| formula | space group | case | functional | electron work function [eV] |
|---|---|---|---|---|
| Ti5NbRu6(001) | Immm, no. 71 | 13.0 Å thick film | r²SCAN | 4.52 |